{"formula": "zinc blende Si₀.₅Ge₀.₅", "xc": "PET-OMAD-S (machine-learned potential)", "arithmetic mean of the Voigt and Reuss shear moduli [GPa]": 46.46, "Hill-averaged Young's modulus [GPa]": 116.0, "energy relative to the Cm phase [meV per atom]": -3.57}
{"formula": "MnFe₂Co", "sg": "P3m1, #156", "xc": "SevenNet-0 (machine-learned potential)", "arithmetic mean of the Voigt and Reuss shear moduli [GPa]": 86.04, "Hill-averaged Young's modulus [GPa]": 220.5, "C11 [GPa]": 284.9, "C12 [GPa]": 143.5, "C13 [GPa]": 64.23, "C33 [GPa]": 398.0}